Simulation summary

Q: What does ωB97M-V//ωB97X-D3(BJ) give for gaseous Mo(EtCp) (name: (ethylcyclopentadienyl)molybdenum)?
A: The energy of the rearranged cation relative to the cation at the neutral geometry is -0.48 eV and the energy of the relaxed anion relative to the anion at the neutral geometry is -0.17 eV.

Q: What does ωB97M-V//ωB97X-D3(BJ) give for gaseous TaO2Cl (name: chlorodioxotantalum)?
A: The energy of the relaxed cation relative to the cation at the neutral geometry is -0.31 eV and the energy of the relaxed anion relative to the anion at the neutral geometry is -0.15 eV.

Q: What does ωB97M-V//ωB97X-D3(BJ) give for gaseous Mo(iPr)Cl5 (name: pentachloro(isopropyl)molybdenum)?
A: The energy of the rearranged cation relative to the cation at the neutral geometry is -3.05 eV and the energy of the relaxed anion relative to the anion at the neutral geometry is -0.27 eV.

Task: estimate the ωB97M-V//ωB97X-D3(BJ) result for gaseous ZrO(OH)2 (name: dihydroxooxozirconium).
Answer: energy of the relaxed cation relative to the cation at the neutral geometry -1.16 eV and energy of the relaxed anion relative to the anion at the neutral geometry -0.15 eV

Task: estimate the ωB97M-V//ωB97X-D3(BJ) result for gaseous Se(SH) (name: (sulfanyl)selenium) (remark: a ground state's spin is unsure).
Answer: energy of the relaxed cation relative to the cation at the neutral geometry -0.02 eV

Task: estimate the ωB97M-V//ωB97X-D3(BJ) result for gaseous VOF3 (name: trifluorooxovanadium).
Answer: energy of the relaxed cation relative to the cation at the neutral geometry -0.92 eV and energy of the relaxed anion relative to the anion at the neutral geometry -0.84 eV

Q: What does ωB97M-V//ωB97X-D3(BJ) give for gaseous MoCl2(NCMe)2 (name: bis(acetonitrile)dichloromolybdenum)?
A: The energy of the relaxed cation relative to the cation at the neutral geometry is -0.50 eV.

Task: estimate the ωB97M-V//ωB97X-D3(BJ) result for gaseous Te(SiMe3)F (name: fluoro(trimethylsilyl)tellurium).
Answer: energy of the relaxed cation relative to the cation at the neutral geometry -0.26 eV and energy of the rearranged anion minimum relative to the vertically formed anion -1.38 eV

Task: estimate the ωB97M-V//ωB97X-D3(BJ) result for gaseous RhF2Cl (name: chlorodifluororhodium).
Answer: energy of the relaxed cation relative to the cation at the neutral geometry -0.08 eV

Q: What does ωB97M-V//ωB97X-D3(BJ) give for gaseous GaMe2(OMe) (name: methoxodimethylgallium)?
A: The energy of the relaxed cation relative to the cation at the neutral geometry is -0.83 eV.

Q: What does ωB97M-V//ωB97X-D3(BJ) give for gaseous tBuNH2 (name: tert-butylamine)?
A: The energy of the relaxed cation relative to the cation at the neutral geometry is -0.71 eV.

Task: estimate the ωB97M-V//ωB97X-D3(BJ) result for gaseous H3PO4 (name: phosphoric acid).
Answer: energy of the relaxed cation relative to the cation at the neutral geometry -0.96 eV

Task: estimate the ωB97M-V//ωB97X-D3(BJ) result for gaseous ZnBr2 (name: zinc dibromide).
Answer: energy of the relaxed cation relative to the cation at the neutral geometry -0.09 eV and energy of the relaxed anion relative to the anion at the neutral geometry -0.88 eV

Q: What does ωB97M-V//ωB97X-D3(BJ) give for gaseous RhOBr (name: bromooxorhodium) (remark: a ground state's spin is unsure; spin-contaminated)?
A: The energy of the relaxed cation relative to the cation at the neutral geometry is -0.10 eV.

Q: What does ωB97M-V//ωB97X-D3(BJ) give for gaseous Zr(OEt)3 (name: triethoxozirconium)?
A: The energy of the relaxed cation relative to the cation at the neutral geometry is -0.28 eV and the energy of the relaxed anion relative to the anion at the neutral geometry is -0.03 eV.

Q: What does ωB97M-V//ωB97X-D3(BJ) give for gaseous Au(OH) (name: hydroxogold)?
A: The energy of the relaxed cation relative to the cation at the neutral geometry is -0.05 eV and the energy of the relaxed anion relative to the anion at the neutral geometry is -0.12 eV.

Q: What does ωB97M-V//ωB97X-D3(BJ) give for gaseous Si5H12 (name: neopentasilane)?
A: The energy of the relaxed cation relative to the cation at the neutral geometry is -0.92 eV.

Q: What does ωB97M-V//ωB97X-D3(BJ) give for gaseous Al(NEtMe2) (name: (ethyldimethylamine)aluminium)?
A: The energy of the relaxed cation relative to the cation at the neutral geometry is -0.06 eV.

Q: What does ωB97M-V//ωB97X-D3(BJ) give for gaseous HfHF3 (name: trifluorohydridohafnium)?
A: The energy of the relaxed cation relative to the cation at the neutral geometry is -0.89 eV.

Task: estimate the ωB97M-V//ωB97X-D3(BJ) result for gaseous InMe2(Me-amd) (name: (N,N'-dimethylacetamidinato)dimethylindium).
Answer: energy of the relaxed cation relative to the cation at the neutral geometry -0.34 eV

Q: What does ωB97M-V//ωB97X-D3(BJ) give for gaseous MoCl2(OH) (name: dichloro(hydroxo)molybdenum)?
A: The energy of the relaxed cation relative to the cation at the neutral geometry is -0.57 eV and the energy of the relaxed anion relative to the anion at the neutral geometry is -0.60 eV.

Task: estimate the ωB97M-V//ωB97X-D3(BJ) result for gaseous WF5(SMe) (name: pentafluoro(methanethiolato)tungsten).
Answer: energy of the relaxed cation relative to the cation at the neutral geometry -0.91 eV and energy of the relaxed anion relative to the anion at the neutral geometry -0.50 eV

Task: estimate the ωB97M-V//ωB97X-D3(BJ) result for gaseous RuCl4 (name: ruthenium tetrachloride) (remark: a ground state's spin is unsure).
Answer: energy of the relaxed cation relative to the cation at the neutral geometry -0.08 eV and energy of the relaxed anion relative to the anion at the neutral geometry -1.21 eV

Task: estimate the ωB97M-V//ωB97X-D3(BJ) result for gaseous SiBr2I2 (name: dibromodiiodosilane).
Answer: energy of the rearranged cation relative to the cation at the neutral geometry -0.50 eV and energy of the relaxed anion relative to the anion at the neutral geometry -1.08 eV

Task: estimate the ωB97M-V//ωB97X-D3(BJ) result for gaseous In(OMe) (name: methoxoindium).
Answer: energy of the relaxed cation relative to the cation at the neutral geometry -0.43 eV

Q: What does ωB97M-V//ωB97X-D3(BJ) give for gaseous SnBrI (name: bromoiodotin)?
A: The energy of the relaxed cation relative to the cation at the neutral geometry is -0.28 eV and the energy of the relaxed anion relative to the anion at the neutral geometry is -0.25 eV.

Task: estimate the ωB97M-V//ωB97X-D3(BJ) result for gaseous CoOBr (name: bromooxocobalt) (remark: spin-contaminated).
Answer: energy of the rearranged cation relative to the cation at the neutral geometry -0.75 eV

Task: estimate the ωB97M-V//ωB97X-D3(BJ) result for gaseous Sb(SH) (name: (sulfanyl)antimony).
Answer: energy of the relaxed cation relative to the cation at the neutral geometry -0.08 eV and energy of the relaxed anion relative to the anion at the neutral geometry -0.06 eV

Q: What does ωB97M-V//ωB97X-D3(BJ) give for gaseous MgF(OH) (name: fluoro(hydroxo)magnesium)?
A: The energy of the relaxed cation relative to the cation at the neutral geometry is -0.47 eV and the energy of the relaxed anion relative to the anion at the neutral geometry is -0.32 eV.

Q: What does ωB97M-V//ωB97X-D3(BJ) give for gaseous MoO2Cl(OMe) (name: chloro(methoxo)dioxomolybdenum)?
A: The energy of the relaxed cation relative to the cation at the neutral geometry is -0.60 eV and the energy of the relaxed anion relative to the anion at the neutral geometry is -0.92 eV.

Task: estimate the ωB97M-V//ωB97X-D3(BJ) result for gaseous TaMeCl4 (name: tetrachloro(methyl)tantalum).
Answer: energy of the relaxed cation relative to the cation at the neutral geometry -1.79 eV and energy of the relaxed anion relative to the anion at the neutral geometry -0.30 eV

Q: What does ωB97M-V//ωB97X-D3(BJ) give for gaseous Nb(NtBu)(NEt2)3 (name: (tert-butylimido)tris(diethylamido)niobium (TBTDEN))?
A: The energy of the relaxed cation relative to the cation at the neutral geometry is -0.50 eV.